r2SCAN meta-GGA run on LiSrP (space group P63/mmc), neutral Sr vacancy, 24-atom cell finished: avg. 1NN radial relaxation around the defect (+ outward, − inward) = -0.354 Å, greatest distance moved by any host atom = 0.777 Å
r2SCAN meta-GGA run on Sc8PTe3S3 (space group R-3m, #166), neutral Sc vacancy defect (next to 3 S), supercell size: 30 atoms finished: avg. 1NN radial relaxation around the defect (+ outward, − inward) = 0.014 Å, greatest distance moved by any host atom = 0.140 Å
r2SCAN meta-GGA run on Ir6CoNi (space group C2/m), neutral Ir vacancy (next to 1 Co, 8 Ir and 3 Ni), 32-atom cell finished: avg. 1NN radial relaxation around the defect (+ outward, − inward) = -0.035 Å, greatest distance moved by any host atom = 0.059 Å
r2SCAN meta-GGA run on Zr4BN3 (space group Pm-3m, #221), neutral N vacancy defect, supercell size: 32 atoms finished: avg. 1NN radial relaxation around the defect (+ outward, − inward) = 0.088 Å, greatest distance moved by any host atom = 0.094 Å